Computed values

[B3LYP-D4/C-PCM] the third transition state in the aqueous cleavage of the Al-O bond of Al(OH)2(H2O)-OSi(OH)3 (a cluster model of a silicate of Al) by HF, 3 further explicit waters, etchant at 1 mol/L, a path on which the metal first binds the new group; at this point: Al-O breaks: Al-O distance (bond to the leaving group) = 2.518 Å, magnitude of the imaginary frequency = 97 cm-1
[ωB97X-D3(BJ)] intermediate of the gas-phase ligand exchange Rh(acac)(cod) + Al(CH3)3 → Rh(CH3)(cod) + Al(acac)(CH3)2, singlet, with both the old and the new bonds; acac: acetylacetonate, cod: 1,5-cyclooctadiene: Al-O distance (bond that the reaction forms) = 1.85 Å, Al-O Mayer bond order (bond that the reaction forms) = 0.66
[B3LYP-D4/C-PCM] intermediate (INT) along the aqueous-phase pathway for Al–O bond breaking by F⁻ in the Al(OH)F(H₂O)-OAl(OH)₂(H₂O) cluster model of Al₂O₃, 3 further explicit waters, etchant at 1 mol/L, a path on which the metal first binds the new group; at this point: with the bond whole and a new group other than water on the metal: Al-O distance (bond to the leaving group) = 1.785 Å
[ωB97X-D3(BJ)] gas-phase ligand exchange Al(CH3CH(CH3)O)(CH3)2 + SiH3N(CH3)2 → Al(N(CH3)2)(CH3)2 + SiH3OCH(CH3)2: Al-O distance (reacting bond in the first reactant) = 1.70 Å, Al-O Mayer bond order (reacting bond in the first reactant) = 1.14, Hirshfeld charge on the Al in the first reactant = 0.61 e, Si-N distance (reacting bond in the second reactant) = 1.72 Å, Si-N Mayer bond order (reacting bond in the second reactant) = 1.11, Hirshfeld charge on the Si in the second reactant = 0.34 e
[B3LYP-D4/C-PCM] first transition state in the aqueous cleavage of the Al-O bond of Al(OH)2(H2O)-OSi(OH)3 (a cluster model of a silicate of Al) by NH2OH (by its O), 3 further explicit waters, etchant at 1 mol/L, a path on which the metal first binds the new group; at this point: Al-O forms: Al-O distance (bond to the leaving group) = 1.743 Å, magnitude of the imaginary frequency = 108 cm-1, Al-O distance (forming bond) = 2.795 Å, angle between the forming bond and the bond to the leaving group = 83 degrees
[ωB97X-D3(BJ)] product complex of the gas-phase protolysis Al(CH3CH(CH3)O)(CH3)2 + HCOOH → Al(HCOO)(CH3)2 + CH3CH(CH3)OH, singlet spin state: Al-O distance (bond that the reaction breaks) = 1.91 Å, Al-O Mayer bond order (bond that the reaction breaks) = 0.59, H-O distance (bond that the reaction breaks) = 2.46 Å, H-O Mayer bond order (bond that the reaction breaks) = 0.00, Al-O distance (bond that the reaction forms) = 1.84 Å, Al-O Mayer bond order (bond that the reaction forms) = 0.74
[ωB97X-D3(BJ)] gas-phase reaction Al(CH3CH(CH3)O)(CH3)2 + cyclo[OSiH2OSiH2OSiH2OSiH2] → Al(OSiH2OSiH2OSiH2OSiH2OCH(CH3)2)(CH3)2, second reactant: a molecular model of a siloxane ring of four Si; surface modeled: silica (remark: the new group bends back onto the metal, which a surface may not allow; the bond is only partly broken in the product): Al-O distance (broken bond, in the product) = 1.95 Å, Al-O Mayer bond order (broken bond, in the product) = 0.45, Al-O distance (new bond in the product) = 1.77 Å, Al-O Mayer bond order (new bond in the product) = 0.83, Si-O distance (new bond in the product) = 1.70 Å, Si-O Mayer bond order (new bond in the product) = 0.90
[ωB97X-D3(BJ)] gas-phase exchange reaction of platinum acetylacetonate, Pt(acac)2, with AlH₃ yielding PtH(acac) and AlH₂(acac), acac: acetylacetonate: Al-O distance (new bond in the second product) = 1.84 Å, Al-O Mayer bond order (new bond in the second product) = 1.38, Hirshfeld charge on the Al in the second product = 0.41 e
[B3LYP-D4/C-PCM] transition state in the aqueous cleavage of the Al-O bond of Al(OH)2(H2O)-OAl(OH)2(H2O) (a cluster model of Al2O3) by acid hydrolysis with H3O⁺, 3 further explicit waters, etchant at 1 mol/L, hydrolysis; at this point: Al-O breaks: Al-O distance (bond to the leaving group) = 2.790 Å, magnitude of the imaginary frequency = 99 cm-1
[ωB97X-D3(BJ)] reactant complex of the gas-phase reaction Al(CH3CH(CH3)O)(CH3)2 + SiF(OH)(OSiH3)2 → Al(OSiF(OSiH3)2)(CH3)2 + CH3CH(CH3)OH, singlet; second reactant: a molecular model of a silanol beside a fluoride; surface modeled: silica: Al-O distance (bond that the reaction breaks) = 1.76 Å, Al-O Mayer bond order (bond that the reaction breaks) = 0.90, H-O distance (bond that the reaction breaks) = 1.01 Å, H-O Mayer bond order (bond that the reaction breaks) = 0.81, Al-O distance (bond that the reaction forms) = 3.18 Å, Al-O Mayer bond order (bond that the reaction forms) = 0.04
[B3LYP-D4/C-PCM] second transition state in the aqueous cleavage of the Al-O bond of [Al(OH)3-OSi(OH)3]⁻ (a cluster model of a silicate of Al) by H3PO4, 3 further explicit waters, etchant at 1 mol/L, a path on which the metal first binds the new group; at this point: 2 H transfers: Al-O distance (bond to the leaving group) = 1.922 Å, magnitude of the imaginary frequency = 269 cm-1
[ωB97X-D3(BJ)] gaseous Al(OiPr)⁺, doublet, cation of: isopropoxoaluminium: Al-O distance = 1.597 Å
[B3LYP-D4/C-PCM] third transition state in the aqueous cleavage of the Al-O bond of Al(OH)2(H2O)-OSi(OH)3 (a cluster model of a silicate of Al) by HF2⁻, 3 further explicit waters, etchant at 1 mol/L, a path on which the metal first binds the new group; at this point: 3 H transfers: Al-O distance (bond to the leaving group) = 1.893 Å, magnitude of the imaginary frequency = 488 cm-1
[B3LYP-D4/C-PCM] first transition state in the aqueous cleavage of the Al-O bond of Al(OH)2(H2O)-OAl(OH)2(H2O) (a cluster model of Al2O3) by oxalic acid, 3 further explicit waters, etchant at 1 mol/L, a path on which the metal first binds the new group; at this point: Al-O forms and 2 H transfers: Al-O distance (bond to the leaving group) = 1.887 Å, magnitude of the imaginary frequency = 687 cm-1, Al-O distance (forming bond) = 2.156 Å, angle between the forming bond and the bond to the leaving group = 174 degrees
[B3LYP-D4/C-PCM] the second intermediate in the aqueous cleavage of the Al-O bond of [Al(OH)3-OSi(OH)3]⁻ (a cluster model of a silicate of Al) by H2O2 (keeping its O-O bond), 3 further explicit waters, etchant at 1 mol/L, a path on which the metal first binds the new group; at this point: with the bond whole and a new group other than water on the metal: Al-O distance (bond to the leaving group) = 2.092 Å
[B3LYP-D4/C-PCM] transition state in the aqueous cleavage of the Al-O bond of AlF2(H2O)-OAl(OH)2(H2O) (a cluster model of Al2O3) by OH⁻, 3 further explicit waters, etchant at 1 mol/L, hydrolysis; at this point: Al-O breaks: Al-O distance (bond to the leaving group) = 2.658 Å, magnitude of the imaginary frequency = 95 cm-1